First-principles data

When the reaction Hf(MeCp)2Me(OMe) → Hf(MeCp)2(OMe)* + Me* (Hf(MeCp)2Me(OMe) = methoxo(methyl)bis(methylcyclopentadienyl)hafnium) on non-crystalline Al₂O₃ with 7.2 surface OH groups per square nanometer (2.22 nm² cell, gas at 10 Pa) is calculated with transition-state theory on optB88-vdW//r2SCAN+rVV10 (remark: r2SCAN+rVV10 missed its lab check on sticking probabilities; includes a rearrangement of the surface; one patch of a glass that a learned potential made; the slab has a lower form; with estimated vibrations), the common logarithm of the forward reaction rate coefficient (per second, from the adsorbed state) at 250 °C is 2.4.
We ran transition-state theory on rev-vdW-DF2//r2SCAN+rVV10 on the reaction [C6H5N]H* + HfCl4 → [C6H5N]HfCl3* + HCl at a full inhibitor layer of aniline (bound by aniline → C6H6N* + H*; 1.4 per nm²), less one molecule per cell, on dried amorphous SiO₂ with 1.4 × 10¹⁴ free OH/cm² and strained, exposed surface Si (1.45 nm² cell, gas at 10 Pa) (remark: not checked against measurements; an unconfirmed saddle; one patch of a glass that a learned potential made; the slab has a lower form; with estimated vibrations) and found that its common logarithm of the forward reaction rate coefficient (per second, from the adsorbed state) at 250 °C is -3.9.
When the reaction N-H* + Mo(MeCp)(CO)2(NO) → N-Mo(CO)2(NO)* + MeCpH (Mo(MeCp)(CO)2(NO) = dicarbonyl(methylcyclopentadienyl)(nitrosyl)molybdenum) at a full inhibitor layer of acetylacetone (enol) (bound by Hacac + NH2* → C5H7O2* + NH3; 3.4 per nm²), less one molecule per cell, on amorphous Si₃N₄ with 4.3×10¹⁴ cm⁻² NH₂ and 4.3×10¹⁴ cm⁻² NH (1.16 nm² cell, gas at 10 Pa) is calculated with transition-state theory on ωB97M-V//r2SCAN+rVV10 (remark: not checked against measurements; an unconfirmed saddle; its edge-sharing tetrahedra may be unusually reactive; one patch of a glass that a learned potential made; the slab has a lower form; with estimated vibrations), the common logarithm of the forward reaction rate coefficient (per second, from the adsorbed state) at 250 °C is -14.6.
When the reaction O-[C3H7Cl2Si]* + HfCp(NMe2)3 → O-Hf(C5H5)(NMe2)2* + [C3H7Cl2Si]NMe2* (HfCp(NMe2)3 = (cyclopentadienyl)tris(dimethylamido)hafnium) at a full inhibitor layer of trichloro(propyl)silane (bound by Si(nPr)Cl3 + H* → SiC3H7Cl2* + HCl; 2.5 per nm²), less one molecule per cell, on non-crystalline HfO₂ with 6.7 surface OH groups per square nanometer (1.19 nm² cell, gas at 10 Pa) is calculated with transition-state theory on ωB97M-V//r2SCAN+rVV10 (remark: not checked against measurements; one patch of a glass that a learned potential made; with estimated vibrations), the common logarithm of the forward reaction rate coefficient (per second, from the adsorbed state) at 250 °C is -9.3.
When the reaction [C6H5N3]* + Mo(CO)6 → [C6H5N3]Mo(CO)5* + CO at a full inhibitor layer of benzotriazole (bound by benzotriazole → C6H5N3*; 2.0 per nm²) on clean tungsten (110) surface (1.48 nm² cell, gas at 10 Pa) is calculated with transition-state theory on rev-vdW-DF2//r2SCAN+rVV10 (remark: not checked against measurements; with estimated vibrations), the common logarithm of the forward reaction rate coefficient (per second, from the adsorbed state) at 250 °C is 0.4.
When the reaction HfCp(NMe2)3 → Hf(C5H5)(NMe2)2* + NMe2* (HfCp(NMe2)3 = (cyclopentadienyl)tris(dimethylamido)hafnium) at a full inhibitor layer of acetylacetone (enol) (bound by Hacac → C5H7O2* + ½ H2; 2.5 per nm²), less one molecule per cell, on clean ruthenium (0001) surface (1.57 nm² cell, gas at 10 Pa) is calculated with transition-state theory on optB88-vdW//r2SCAN+rVV10 (remark: not checked against measurements; from a constrained structure, not a true saddle; with estimated vibrations), the common logarithm of the forward reaction rate coefficient (per second, from the adsorbed state) at 250 °C is -7.4.
When the reaction [C2H5O]* + Ru(tmm)(CO)3 → [C2H5O]Ru(tmm)(CO)2* + CO (Ru(tmm)(CO)3 = tricarbonyl(trimethylenemethane)ruthenium) at a full inhibitor layer of ethanol (bound by EtOH → C2H5O* + ½ H2; 6.7 per nm²) on bare TiN(100) (1.78 nm² cell, gas at 10 Pa) is calculated with transition-state theory on rev-vdW-DF2//r2SCAN+rVV10 (remark: not checked against measurements; from a constrained structure, not a true saddle; its electronic state is in doubt; with estimated vibrations), the common logarithm of the forward reaction rate coefficient (per second, from the adsorbed state) at 250 °C is -42.2.